compound  space group  case  functional  remark  result
SrB2C2(103)  I4/mcm  -  DFT-r2SCAN  -  E_surf 1.38 J/m^2
SrLa12Sn2TcO24  R3  -  DFT-r2SCAN  -  modulus of rigidity (G) 37 GPa; tensile modulus 100 GPa
Al35SbB12N48  P1  -  DFT-r2SCAN  -  volume per atom 9.7 A^3/atom
Ga5GeBiAs3  Cm  (31-1) surface  DFT-r2SCAN  -  E_surf 0.65 J/m^2
NaSr3SiS3  P-1  (1-10) surface  DFT-r2SCAN  -  E_vac − E_VBM 3.72 eV
Pr2IrCu(001)  P2_1/m  -  RPBE  relaxed again to a volume 9% larger than its try's  RPBE adsorption energy of H -0.37 eV
K5LiIn2NHS5  P1  -  derived from HSE06, and from the study of self-trapping (r2SCAN+rVV10, with the carrier's self-interaction removed), with any spin-orbit correction  -  calculated band gap (including any spin-orbit correction) minus the self-trapped hole level depth 1.63 eV
KBaScWO6(210)  P4/nmm  -  DFT-r2SCAN  -  E_surf 1.11 J/m^2